Simulation summary

α-Al2O3 (space group R-3c), C on O's site next to La on Al's site, charge +1, spin 1/2, about C1 symmetry, nucleus: Al with 5 O at 1.83 to 1.98 Å and 1 C at 2.26 Å, 2.26 Å from the atom with the most spin | DD-PBE0 on HSE06 geometries (remark: this charge is never the stable one; the isotropic part lacks core polarization) | isotropic hyperfine parameter a for ²⁷Al 67.5 MHz | ²⁷Al anisotropic hyperfine constant b (A∥ = a + 2b) 8.20 MHz
aluminum nitride, Ca–Zn complex (Ca$_{Al}$–Zn$_{Al}$), charge -1, spin 1/2, about Cs symmetry, nucleus: Al with 4 N at 1.87 to 1.90 Å, 4.5 Å from the atom with the most spin, mean of 2 alike | DD-PBE0 on HSE06 geometries (remark: rough, as it's sensitive to the k-mesh; the isotropic part lacks core polarization) | isotropic hyperfine parameter a for ²⁷Al 2.50 MHz | ²⁷Al anisotropic hyperfine constant b (A∥ = a + 2b) 1.25 MHz